DFT results

LiInS2 (space group Pmn21, no. 31) | rev-vdW-DF2 | formation energy per atom -0.98 eV/atom
TiNb2MoN4 (space group P3m1, no. 156) | HSE06 | formation energy per atom -1.04 eV/atom
W3Zn2CdIn6 (space group Fmmm, no. 69) | AM05 (remark: doubtful: it includes the strain energy of another functional's geometry) | formation energy per atom 0.44 eV/atom
Ba2Y2AgAuSe2Te4 (space group Amm2, no. 38) | r2SCAN+D3(BJ)-ATM (remark: doubtful: it includes the strain energy of another functional's geometry) | formation energy per atom -1.59 eV/atom
CuBS2 (space group I-42d) | r2SCAN | formation energy per atom -0.47 eV/atom
Ti6PdSn2 (space group P-62m, no. 189) | BEEF-vdW | formation energy per atom -0.26 eV/atom
Ba2TiCuN (space group P4/mmm, no. 123) | PBEsol | formation energy per atom -0.23 eV/atom
cubic spinel Zn2GeO4 | WC | formation energy per atom -1.68 eV/atom